Simulation summary

Cu2Cd2Ca3As4 in P-3m1, (11-20)-plane biaxial strain: -1.5%; DFT-r2SCAN; mean atomic volume: 21.2 Å^3/atom
GaInCu2MgS5 in Cm; DFT-PBEsol; B_0: 75 GPa
TiSc in P-3m1, superlattice period 4 + 4; DFT-HSE06; total magnetic moment per atom: 0.28 Bohr magnetons per atom
La3MgO in Pm-3m; DFT-r2SCAN; enthalpy of formation: -1.35 eV/atom
Pd10VTa in C2/m; DFT-r2SCAN; near-Fermi-level density of states (DOS, window half-width ≈ 0.4 eV): 0.698 states/eV per atom; spin polarization around the Fermi energy: 24.24 %; maximum local spin moment: 1.760 μB
TlO in I4/mmm; DFT-PBEsol (remark: without LO-TO splitting); highest-frequency Γ mode without LO–TO splitting: 449 cm-1
Au2RhZr in P4/mmm; SCAN; near-Fermi-level density of states (DOS, window half-width ≈ 0.2 eV): 0.848 states/eV per atom; mean magnitude of the group velocity on the Fermi surface: 2.883 10⁵ m/s
Sn3TeS2Se3 in P3m1; rVV10; enthalpy of formation: -0.30 eV/atom
NiTi in P21/m, +3.6% shear strain between [100] and [010]; DFT-r2SCAN; min. optical phonon freq. at Γ (imag. as negative): 155.0 cm-1
Ga3PAs2 in Imm2; DFT-r2SCAN (remark: without LO-TO splitting); highest-frequency Γ mode without LO–TO splitting: 360 cm-1
Lu4Ba3O9 in R32; DFT-r2SCAN; ε_∞ (isotropic average): 4.023; long-wavelength index of refraction (isotropic average): 2.006; birefringence n_∥ − n_⊥ relative to the optic axis: 0.043
NbLi3SeTe3 in R3m; WC (remark: doubtful: it includes the strain energy of another functional's geometry); enthalpy of formation: -0.61 eV/atom
carbon ditelluride in Ibam; M06-SX; computed band-gap energy: 0.84 eV
Co2CaSi2 in I4/mmm, +2% uniaxial deformation along [110]; MACE-MPA-0 (machine-learned potential); min. optical phonon freq. at Γ (imag. as negative): 171.2 cm-1
MgYAuCu in F-43m; DFT-HSE06 (remark: doubtful: it includes the strain energy of another functional's geometry); enthalpy of formation: -0.51 eV/atom
MgSr5S6 in C2/m, +1.2% uniaxial deformation along [010]; DFT-r2SCAN; mean atomic volume: 26.1 Å^3/atom